First-principles data

the gas-phase reaction V(NtBu)Br3 → V(NtBu)Br2 + Br / ωB97M(2)//PBE0-D3(BJ) / BDE_298: 329.2 kJ mol⁻¹
gas-phase reaction Cu(acac)2 → Cu(acac) + acac, acac: acetylacetonato / r²SCAN-D4//PBE0-D3(BJ) (remark: not checked against measurements) / BDE_298: 331.0 kJ mol⁻¹